{"compound": "free-standing (112) slab of tetragonal (P42/nmc) HfO₂ with 8 cation layers", "system": "top and bottom surfaces each with 2 H₂O added per 36 Å², Miller indices of the 3.6 × 3.6 × 5.2 Å cell", "method": "r²SCAN+rVV10", "remark": "not checked against measurements", "bulk energy difference ΔE, parent phase minus monoclinic (P21/c) phase [meV per cation]": 127.8}
{"compound": "slab model of the orthorhombic Pbcn ZrO₂ (011) surface (free-standing, 7 cation layers)", "system": "Miller indices referred to a 5.0 × 5.6 × 5.2 Å cell, clean surface", "method": "r²SCAN on r²SCAN+rVV10 geometries", "remark": "not checked against measurements", "bulk energy difference ΔE, parent phase minus monoclinic (P21/c) phase [meV per cation]": 125.9}
{"compound": "freestanding (111)-oriented Hf₀.₅Zr₀.₅O₂ thin film 5 cation layers thick, cut from the ferroelectric orthorhombic Pca2_1 phase", "system": "[001] polar axis, Hf and Zr on alternating atomic planes, pristine surfaces", "method": "PBEsol on r²SCAN+rVV10 geometries", "remark": "not checked against measurements", "bulk energy difference ΔE, parent phase minus monoclinic (P21/c) phase [meV per cation]": 55.2, "difference in vacuum energy level, positively poled face minus negatively poled face [eV]": -1.73}